Calculated properties

## V2Ti3CN4 (R3m), P = 12 GPa
RPBE results
calculated energy gap: 0.00 eV

## InAl4GaN6 (P3m1), +1% biaxial strain in the (10-10) plane
DFT-LDA results
unit cell dimension c: 15.62 Å
calculated density: 4.603 g/cm^3
average nearest-neighbor distance: 1.911 Å
distance from indium to the closest atom in its first coordination shell: 2.056 Å
distance from indium to the furthest atom in its first coordination sphere: 2.182 Å
perpendicular strain ε⊥ along the (10-10) normal: -0.672 %

## HgSr2B2O6 (R-3m), -3% biaxial strain parallel to (0001)
DFT (PBE) results
atomic volume: 13.1 Å³ per atom

## Zn5PbS2Se4 (Cm)
MACE-MPA-0 (machine-learned potential) results
enthalpy of formation: -0.64 eV per atom